Computed values

We ran HSE06-D3(BJ)//r²SCAN+rVV10 on the reaction Zr* + F* + Htfac(g) → Zr(tfac)* + HF(g) (tfac = trifluoroacetylacetonate) at a top Zr atom (originally bonded to 6 F) on β-ZrF4(100) (1.54 nm² cell) (remark: not checked against measurements) and found that its reaction energy of the ligand's uptake is -0.84 eV.
We ran r²SCAN+rVV10//rev-vdW-DF2 on acac adsorbed on Si-terminated CoSi2(111) precovered with 4.0 Si per nm² (1.49 nm² cell, acac: acetylacetonate) (remark: the same calculation in rev-vdW-DF2 missed its lab check on clean surfaces; the surface itself rearranges; the clean surface's cell may differ in width) and found that its weakening of adsorption relative to the clean surface (positive if weaker) is -0.16 eV.
We ran ωB97M-V//r²SCAN+rVV10 on adsorbed HCl on amorphous HfO2 at an OH coverage of 6.7 groups per nm² (coverage 0.84 per nm², reacted: split into Cl (on Hf) and H (on O), 1 Cl-H bond opened) (remark: not checked against measurements; one small patch, and a learned potential made the glass; other products may be lower) and found that its reactive adsorption energy from the gas (negative if exothermic) is -1.58 eV.
We ran HSE06-D3(BJ)//r²SCAN+rVV10 on the reaction Cu* + 2 Cl* + pyridine(g) → Cu vacancy + CuCl2(py)(g) (py = pyridine) at a top Cu atom (originally bonded to 4 Cl) on CuCl2 (001) (surface area of 1.67 nm² per cell) (remark: not checked against measurements; a lower magnetic state may exist; its electronic state is in doubt) and found that its net reaction energy per atom removed is 2.16 eV.
We ran HSE06 (partly with r²SCAN force constants) + T-matrix and Boltzmann transport on P on Al's site in wurtzite AlN in P63mc (charge +2, no free-carrier scattering, 1e20 defects/cm³, averaged over directions) (remark: the same calculation in r2SCAN missed its lab check on dopants that give free carriers; the defect's scattering is probably a little low) and found that its reduction in lattice thermal conductivity at 300 K is 24 % and its excess thermal resistivity at 300 K is 0.95 m K/kW.
We ran binary-encounter-Bethe (BEB) theory on Hartree-Fock orbitals with an ωB97M-V threshold on gaseous HfF4(OMe2) (name: (dimethyl ether)tetrafluorohafnium) (remark: not checked against measurements; Hartree-Fock's electronic state may differ from DFT's) and found that its maximum total electron ionization cross section σ_max is 13.2 Å² and its position of the maximum in the electron ionisation cross-section is 106 eV.
We ran DD-r²SCAN on a Li atom occupying a Zn lattice site paired with a Ga-on-Zn antisite defect in monoclinic IGZO (InGaZnO4) in P2/m (cation-ordered cell, minimum-energy defect configuration for every charge state) (remark: not checked against measurements) and found that its relaxation volume ΔV_rel of the +1 charge state, Fermi energy at the valence band edge is -0.5 Å^3 and its relaxation volume ΔV_rel of the +1 charge state, Fermi energy at the conduction band edge is 3.2 Å^3.
We ran r²SCAN+rVV10 on polar Pca2₁ ZrO2 with cation-site fractions of 12.5% Sc and 12.5% Ta (no applied stress, one quasirandom Zr24Sc4Ta4O64 supercell, single-domain homogeneous reversal, Pbcm-mediated, O crossing from one side of the cation planes to the other) (remark: not checked against measurements) and found that its polarisation switching barrier is 127.3 meV per formula unit, its energy of the switched state relative to the initial state, with the dopant sites unchanged is 0.5 meV per formula unit and its spontaneous polarisation along c, taken as half the switched charge is 67.4 μC cm⁻².
When C on N's site next to P on Si's site in β-Si3N4 in P63/m (charge +1, spin 1/2, on the N site with 3 Si at a mean 1.73 Å, about Cs symmetry, nucleus: Si with 4 N at 1.72 to 1.78 Å, 4.28 Å from the atom with the most spin, mean of 2 alike) is calculated with DD-PBE0 on HSE06 geometries (remark: the isotropic part lacks core polarization), the ²⁹Si isotropic hyperfine coupling constant is -1.90 MHz and the anisotropic ²⁹Si hyperfine constant b (A∥ = a + 2b) is -0.48 MHz.
We ran PBE0-D3(BJ)/SMD//B3LYP-D4 on the cleavage of the Si–Br bond by water, assisted by H3PO4, in the Si(SiH3)3–Br cluster model of halogen-etched silicon in aqueous solution (3 added explicit waters, c(etchant) = 1 mol/L, direct no-adduct path instead of the lowest path located) (remark: this method missed its lab check) and found that its activation free energy at 25 °C (largest rise from the reactants or any earlier minimum) is 55.1 kJ mol⁻¹.
We ran r²SCAN+rVV10 on r²SCAN geometries on one impact of a neutral 25 eV F atom on bare (110) face of Mo (normal incidence, aimed 0.1 Å from the topmost Mo atom, impact parameters 0.10 Å to top-layer Mo and 1.47 Å to Mo lying 2.1 Å below the top, slab temperature 0 K, at maximum force on the projectile) (remark: not checked against measurements; one trajectory, not a mean) and found that its system potential energy measured from that of the unperturbed target and the free projectile is 20.77 eV.
We ran r²SCAN + T-matrix and Boltzmann transport on a Mo atom occupying a Zn lattice site in zinc oxide (ZnO) (direction-averaged, q = +4, n_def = 1e20 cm⁻³, carrier-phonon scattering not included) (remark: this method missed its lab check on dopants that give free carriers; the defect's scattering is probably a little low; the change in the bonds probably reaches beyond the atoms calculated; rough, as a distortion around the defect is nearly unstable) and found that its phonon thermal conductivity at 300 K with defect-induced force-constant changes but no mass difference is 17.7 W/mK.